Computed values

3C-SiC (F-43m), interstitial Ta, charge +3, no free-carrier scattering, 1e20 defects/cm³ | HSE06 (partly with r2SCAN force constants) + T-matrix and Boltzmann transport (remark: the same calculation in r2SCAN missed its lab check on dopants that give free carriers; the defect's scattering is probably a little low; from a small supercell, whose images affect the defect strongly; rough, as a distortion around the defect is nearly unstable) | mean defect-induced phonon scattering rate at 2 THz: 9.8 ns⁻¹ | mean defect-induced phonon scattering rate at 3 THz: 570 ns⁻¹ | mean defect-induced phonon scattering rate at 4 THz: 430 ns⁻¹ | mean defect-induced phonon scattering rate at 6 THz: 160 ns⁻¹ | mean defect-induced phonon scattering rate at 8 THz: 210 ns⁻¹ | mean defect-induced phonon scattering rate at 12 THz: 180 ns⁻¹
diamond cubic Si (Fd-3m), interstitial H, charge +1, no free-carrier scattering, 1e20 defects/cm³ | r2SCAN + T-matrix and Boltzmann transport (remark: this method missed its lab check on dopants that give free carriers; rough, as an atom is too loosely held to be harmonic) | mean defect-induced phonon scattering rate at 1 THz: 0.0072 ns⁻¹ | mean defect-induced phonon scattering rate at 1.5 THz: 0.042 ns⁻¹ | mean defect-induced phonon scattering rate at 2 THz: 0.24 ns⁻¹ | mean defect-induced phonon scattering rate at 3 THz: 130 ns⁻¹ | mean defect-induced phonon scattering rate at 4 THz: 74 ns⁻¹ | mean defect-induced phonon scattering rate at 6 THz: 23 ns⁻¹
corundum (Al2O3), Al-site Sn, charge state -1, free-carrier scattering neglected, defect concentration 1 × 10²⁰ cm⁻³ | r2SCAN + T-matrix and Boltzmann transport (remark: this method missed its lab check on dopants that give free carriers; the defect's scattering is probably a little low) | mean defect-induced phonon scattering rate at 2 THz: 2.5 ns⁻¹ | mean defect-induced phonon scattering rate at 3 THz: 44 ns⁻¹ | mean defect-induced phonon scattering rate at 4 THz: 390 ns⁻¹ | mean defect-induced phonon scattering rate at 6 THz: 120 ns⁻¹ | mean defect-induced phonon scattering rate at 8 THz: 160 ns⁻¹ | mean defect-induced phonon scattering rate at 12 THz: 230 ns⁻¹
ZnInGaO4 (R3m), B on In's site, ordered model, neutral, B relaxed off the site, like an interstitial beside a vacancy, 1e20 defects/cm³ | HSE06 (partly with r2SCAN force constants) + T-matrix and Boltzmann transport (remark: the same calculation in r2SCAN missed its lab check; the real, disordered material conducts heat much less well) | mean defect-induced phonon scattering rate at 0.5 THz: 0.13 ns⁻¹ | mean defect-induced phonon scattering rate at 1 THz: 2.2 ns⁻¹ | mean defect-induced phonon scattering rate at 1.5 THz: 13 ns⁻¹ | mean defect-induced phonon scattering rate at 2 THz: 46 ns⁻¹ | mean defect-induced phonon scattering rate at 3 THz: 80 ns⁻¹ | mean defect-induced phonon scattering rate at 4 THz: 140 ns⁻¹
InP, In vacancy, charge state -3, free-carrier scattering neglected, defect concentration 1 × 10²⁰ cm⁻³ | r2SCAN + T-matrix and Boltzmann transport (remark: this method missed its lab check on dopants that give free carriers; the defect's scattering is probably a little low; the change in the bonds probably reaches beyond the atoms calculated; a lower structure may have been missed; this charge state may not be the stable one) | mean defect-induced phonon scattering rate at 0.5 THz: 0.31 ns⁻¹ | mean defect-induced phonon scattering rate at 1 THz: 7.1 ns⁻¹ | mean defect-induced phonon scattering rate at 1.5 THz: 45 ns⁻¹ | mean defect-induced phonon scattering rate at 2 THz: 71 ns⁻¹ | mean defect-induced phonon scattering rate at 3 THz: 180 ns⁻¹
zinc-blende BP (F-43m), B-site C, neutral charge state, 1 unpaired electron, defect concentration 1 × 10²⁰ cm⁻³ | PBEsol (partly with r2SCAN force constants) + T-matrix and Boltzmann transport (remark: the same calculation in r2SCAN missed its lab check; leaves out scattering by the defect's spin or reorientation; from a small supercell, whose images affect the defect strongly; sensitive to a small gap between the defect's levels) | mean defect-induced phonon scattering rate at 1.5 THz: 0.0067 ns⁻¹ | mean defect-induced phonon scattering rate at 2 THz: 0.021 ns⁻¹ | mean defect-induced phonon scattering rate at 3 THz: 0.11 ns⁻¹ | mean defect-induced phonon scattering rate at 4 THz: 0.36 ns⁻¹ | mean defect-induced phonon scattering rate at 6 THz: 2.7 ns⁻¹ | mean defect-induced phonon scattering rate at 8 THz: 7.2 ns⁻¹
BN (F-43m), interstitial Ni, neutral, 1e20 defects/cm³ | PBEsol (partly with r2SCAN force constants) + T-matrix and Boltzmann transport (remark: the same calculation in r2SCAN missed its lab check; rough, as a distortion around the defect is nearly unstable) | mean defect-induced phonon scattering rate at 3 THz: 470 ns⁻¹ | mean defect-induced phonon scattering rate at 4 THz: 610 ns⁻¹ | mean defect-induced phonon scattering rate at 6 THz: 230 ns⁻¹ | mean defect-induced phonon scattering rate at 8 THz: 79 ns⁻¹ | mean defect-induced phonon scattering rate at 12 THz: 220 ns⁻¹ | mean defect-induced phonon scattering rate at 16 THz: 190 ns⁻¹
β-Si3N4 (P6_3/m), N-site S, N position 2c on the triad axis, defect charge +1, n_defect = 1 × 10²⁰ cm⁻³, carrier–phonon scattering omitted | r2SCAN + T-matrix and Boltzmann transport (remark: this method missed its lab check on dopants that give free carriers; the defect's scattering is probably a little low; this method makes the pure crystal's conductivity far too high) | mean defect-induced phonon scattering rate at 2 THz: 0.23 ns⁻¹ | mean defect-induced phonon scattering rate at 3 THz: 3.1 ns⁻¹ | mean defect-induced phonon scattering rate at 4 THz: 7.7 ns⁻¹ | mean defect-induced phonon scattering rate at 6 THz: 180 ns⁻¹ | mean defect-induced phonon scattering rate at 8 THz: 98 ns⁻¹ | mean defect-induced phonon scattering rate at 12 THz: 76 ns⁻¹